Simulation summary

Q: What does r2SCAN give for AlSi₄C₄N (Cmc2₁, orthorhombic)?
A: The magnetic moment per atom is 0.00 μB per atom.